Calculated properties

Q: What does rev-vdW-DF2 give for a neutral selenium self-interstitial in orthorhombic Mo3 Re1 S6 Se2 (Pmm2, orthorhombic) (24-atom supercell) (remark: doubtful: the cells may differ in a second way, such as a distortion that only some of them made, so their differences needn't come from the stated change)?
A: The density of states N(E) averaged over approximately E$_{F}$ ± 0.4 eV is 0.188 states/eV per atom.

Task: estimate the HSE06 result for monoclinic B3 N2 Zr6 (C2/m, monoclinic).
Answer: density of states N(E) averaged over approximately E$_{F}$ ± 0.4 eV 0.275 states/eV per atom

Task: estimate the SCAN+rVV10 result for trigonal Ag2 Co3 (P3m1, trigonal).
Answer: density of states N(E) averaged over approximately E$_{F}$ ± 0.4 eV 0.688 states/eV per atom, spin polarization near the Fermi level -61.81 % and largest local spin magnetic moment μ$_{spin}$ 2.029 Bohr magnetons

Q: What does PBEsol give for a lanthanum atom occupying a strontium lattice site in orthorhombic Hg1 Sn1 Sr1 (Cmc2$_{1}$, orthorhombic) (1 out of 8)?
A: The density of states N(E) averaged over approximately E$_{F}$ ± 0.4 eV is 0.326 states/eV per atom.

Task: estimate the SOGGA result for neutral hafnium on the tin site (site 1 of 2) in a sheet of Hf1 Nb1 S8 Sn2 (36-atom supercell).
Answer: density of states N(E) averaged over approximately E$_{F}$ ± 0.4 eV 0.267 states/eV per atom

Q: What does HSE06 give for a lead atom occupying an aluminum lattice site (8-fold site) in tetragonal Al3 Co2 Ti1 (P4/mmm, tetragonal) (1 out of 12)?
A: The density of states N(E) averaged over approximately E$_{F}$ ± 0.4 eV is 0.349 states/eV per atom.

Q: What does r2SCAN+SOC give for a neutral missing tungsten atom in trigonal C1 Mo1 W1 (P-3m1, trigonal) (24-atom supercell)?
A: The density of states N(E) averaged over approximately E$_{F}$ ± 0.4 eV is 0.472 states/eV per atom.

Q: What does PBEsol give for a palladium atom occupying a nickel lattice site in tetragonal Ni1 Ru1 Si2 Sr1 (I-4m2, tetragonal) (1 out of 5)?
A: The density of states N(E) averaged over approximately E$_{F}$ ± 0.4 eV is 0.446 states/eV per atom.

Q: What does r²SCAN give for Pd8AuZn2 (C2/m)?
A: The density of states N(E) averaged over approximately E$_{F}$ ± 0.4 eV is 0.772 states/eV per atom.

Q: What does r2SCAN+D3(BJ) give for trigonal Ag2 Al1 Cu2 (P3m1, trigonal)?
A: The density of states N(E) averaged over approximately E$_{F}$ ± 0.4 eV is 0.278 states/eV per atom.

Q: What does r²SCAN give for TiHfZr7 (P-6m2)?
A: The density of states N(E) averaged over approximately E$_{F}$ ± 0.4 eV is 0.946 states/eV per atom and the energy relative to the composition-weighted average of TiZr$_{8}$ and TiHf$_{8}$ in their P6/mmm forms is -16.54 meV atom⁻¹.

Q: What does optB88-vdW give for a palladium atom occupying a platinum lattice site in rhombohedral Ga2 Mg1 Pt2 Zn2 (R-3m, rhombohedral) (1 out of 8)?
A: The density of states N(E) averaged over approximately E$_{F}$ ± 0.4 eV is 0.262 states/eV per atom.

Q: What does HSE06 give for a neutral missing carbon atom in orthorhombic C1 Hf1 N3 Ti3 (Amm2, orthorhombic) (32-atom supercell)?
A: The density of states N(E) averaged over approximately E$_{F}$ ± 0.4 eV is 0.306 states/eV per atom.

Q: What does r2SCAN+rVV10 give for Au substituting for Ni (next to 2 Co, 3 Ni and 6 Si) in Co3Ni3Si4 (Pmm2) (1 in 12)?
A: The density of states N(E) averaged over approximately E$_{F}$ ± 0.4 eV is 0.537 states/eV per atom, the spin polarization near the Fermi level is -20.70 %, the total spin magnetic moment of the cell is 11.18 Bohr magnetons and the largest local spin magnetic moment μ$_{spin}$ is 1.433 Bohr magnetons.

Q: What does PBEsol give for a manganese atom occupying a molybdenum lattice site (site 1 of 2) in monoclinic C7 Mo2 Nb1 Ta4 (Cm, monoclinic) (1 out of 6)?
A: The density of states N(E) averaged over approximately E$_{F}$ ± 0.4 eV is 0.395 states/eV per atom, the spin polarization near the Fermi level is 0.64 %, the total spin magnetic moment of the cell is 2.676 Bohr magnetons and the largest local spin magnetic moment μ$_{spin}$ is 2.393 Bohr magnetons.

Task: estimate the r2SCAN+D3(BJ)-ATM result for a neutral Nb vacancy (next to 14 Nb) in Nb5In (P4/mmm) (24-atom cell).
Answer: density of states N(E) averaged over approximately E$_{F}$ ± 0.4 eV 0.887 states/eV per atom

Q: What does AM05 give for monoclinic Nb1 Se8 Ta1 Y2 (C2, monoclinic)?
A: The density of states N(E) averaged over approximately E$_{F}$ ± 0.4 eV is 0.113 states/eV per atom.

Q: What does MGGAC give for rhombohedral Hf1 N2 Ti1 (R-3m, rhombohedral)?
A: The density of states N(E) averaged over approximately E$_{F}$ ± 0.4 eV is 0.396 states/eV per atom.

Task: estimate the rMS-RPBEl result for a manganese atom occupying an indium lattice site in NaCl-type indium arsenide (1 out of 16).
Answer: density of states N(E) averaged over approximately E$_{F}$ ± 0.4 eV 0.506 states/eV per atom, spin polarization near the Fermi level 4.23 % and largest local spin magnetic moment μ$_{spin}$ 3.616 Bohr magnetons

Task: estimate the PBEsol result for tetragonal Ag1 Ni2 Zr2 (P4/mbm, tetragonal).
Answer: density of states N(E) averaged over approximately E$_{F}$ ± 0.4 eV 0.753 states/eV per atom

Task: estimate the TASK result for a neutral missing silver atom (4-fold site) in tetragonal Ag3 Bi4 Mg1 Sr2 (P-4m2, tetragonal) (30-atom supercell).
Answer: density of states N(E) averaged over approximately E$_{F}$ ± 0.4 eV 0.133 states/eV per atom

Task: estimate the TM result for a neutral missing platinum atom (next to 3 Pt) in hexagonal La2 Pt3 Sn1 (P6$_{3}$/mmc, hexagonal) (36-atom supercell).
Answer: density of states N(E) averaged over approximately E$_{F}$ ± 0.4 eV 0.661 states/eV per atom

Task: estimate the r2SCAN+SOC result for a neutral missing iridium atom in rhombohedral Ir3 Rh1 Sr2 (R-3m, rhombohedral) (24-atom supercell).
Answer: density of states N(E) averaged over approximately E$_{F}$ ± 0.4 eV 0.880 states/eV per atom

Task: estimate the GAM result for a neutral N interstitial in CoAl5 (P3m1) (48-atom cell).
Answer: density of states N(E) averaged over approximately E$_{F}$ ± 0.4 eV 0.473 states/eV per atom, spin polarization near the Fermi level -26.16 %, total spin magnetic moment of the cell 6.237 Bohr magnetons and largest local spin magnetic moment μ$_{spin}$ 0.975 Bohr magnetons

Q: What does PBEsol give for neutral gold on the copper site in orthorhombic Au2 Cu1 Pd5 (Pbam, orthorhombic) (32-atom supercell)?
A: The density of states N(E) averaged over approximately E$_{F}$ ± 0.4 eV is 1.110 states/eV per atom.

Task: estimate the BEEF-vdW result for Fe substituting for Rh in NbRhNi4 (F-43m) (1 in 4).
Answer: density of states N(E) averaged over approximately E$_{F}$ ± 0.4 eV 1.186 states/eV per atom, spin polarization near the Fermi level -25.80 %, total spin magnetic moment of the cell 6.827 Bohr magnetons and largest local spin magnetic moment μ$_{spin}$ 2.922 Bohr magnetons

Task: estimate the SG4 result for a tin atom occupying a gallium lattice site (site 1 of 4) in rhombohedral Ga4 P1 Sb3 (R3m, rhombohedral) (1 out of 16).
Answer: density of states N(E) averaged over approximately E$_{F}$ ± 0.4 eV 0.150 states/eV per atom

Task: estimate the r²SCAN result for a neutral missing nitrogen atom (site 3 of 4) in trigonal C1 Mo4 N4 Ta1 (P3m1, trigonal) (40-atom supercell).
Answer: density of states N(E) averaged over approximately E$_{F}$ ± 0.4 eV 0.359 states/eV per atom

Q: What does r²SCAN give for a gold atom occupying a silver lattice site in orthorhombic Ag1 Al3 Cu4 (Pmma, orthorhombic) (1 out of 4)?
A: The density of states N(E) averaged over approximately E$_{F}$ ± 0.4 eV is 0.222 states/eV per atom.

Q: What does PBEsol give for trigonal Cr2 O9 Sr3 Ti1 (P3m1, trigonal)?
A: The density of states N(E) averaged over approximately E$_{F}$ ± 0.4 eV is 0.378 states/eV per atom and the largest local spin magnetic moment μ$_{spin}$ is 1.393 Bohr magnetons.

Task: estimate the vdW-DF-cx result for neutral tellurium on the niobium site in 2H-niobium ditelluride (P6$_{3}$/mmc, hexagonal) (24-atom supercell).
Answer: density of states N(E) averaged over approximately E$_{F}$ ± 0.4 eV 0.647 states/eV per atom

Q: What does rVV10 give for a neutral Sn interstitial in Hf2TaSn2Se10 (C2/m) (45-atom cell) (remark: doubtful: the cells may differ in a second way, such as a distortion that only some of them made, so their differences needn't come from the stated change)?
A: The density of states N(E) averaged over approximately E$_{F}$ ± 0.4 eV is 0.240 states/eV per atom.